Calculated properties

AgHgSI (#19), Br at the I position (Br_I), site fraction 1/8 by GGA-PBEsol => computed largest E_g near the Fermi energy 1.253 eV, computed highest occupied to lowest unoccupied eigenvalue gap 1.253 eV
RaCd₂As₂ (112̄0) surface (#164), 6.8 Å slab by HSE06 hybrid DFT => ionization potential (IP) 4.0 eV
Pt₅Ni₃Ge₇Si (#6), As at the Ge position (As_Ge) (site 7 of 7), site fraction 1/21 by HSE06 hybrid DFT => N(E) within ~0.4 eV of E_F 0.234 states/eV per atom
TaOsSb (110) surface (#216), 13.1 Å slab by HSE06 hybrid DFT => computed energy band gap 0.3 eV
GdCuIn (101̄0) surface (#189), 19.2 Å slab by r2SCAN meta-GGA => N(E) within ~0.2 eV of E_F 0.582 states/eV per atom, spin polarisation in the vicinity of the Fermi level 13.20 %, largest atomic spin magnetic moment 7.389 Bohr magnetons
MgHfNi₂Bi₂ (110) surface (#122), 8.7 Å slab by rev-vdW-DF2 => computed energy band gap 0.0 eV
Ba2SrMgO (P4/mmm) by HSE06 hybrid DFT => N(E) within ~0.4 eV of E_F 0.658 states/eV per atom
BaBi2O6 (Fddd), (010) surface, 6.1 Å film by optPBE-vdW => conduction band minimum below the vacuum level 5.1 eV
Ag7Al (I4/mmm), (100) surface, 6.1 Å film by r2SCAN meta-GGA => vacuum work function 4.3 eV
Pd₂Zn₅ (100) surface (#127), 8.7 Å slab by GGA-PBEsol => N(E) within ~0.2 eV of E_F 0.391 states/eV per atom
Nb₂V₂C₃ (#160), N at the C position (N_C) (site 1 of 3), site fraction 1/12 by r2SCAN+SOC => energy of substitution -1.2 eV
Ba4PtPdBr2 (P2/m), neutral Ba vacancy (next to 3 Br, 1 Pd and 2 Pt), 32-atom cell by r2SCAN meta-GGA => mean outward relaxation of the nearest neighbours around the defect -0.263 Å, displacement d_max of the most displaced host atom 1.831 Å
HfPdAgIn (110) surface (#216), 4.7 Å slab by r2SCAN meta-GGA => surface energy γ 1.2 J/m2
Sn₃ZnO₄ (#38) by SevenNet-0+D3(BJ) (machine-learned potential) (remark: doubtful: it relaxed to a cell whose proportions differ from the given one's by over 8%) => volume 16 Å³ per atom
CaAg₂GeF₈ (010) surface (#65), 11.4 Å slab by GGA-PBEsol => conduction band minimum below the vacuum level 4.5 eV
Heusler HfPd2Al (Fm-3m), (110) surface, 9.0 Å film by GGA-PBEsol => N(E) within ~0.2 eV of E_F 0.559 states/eV per atom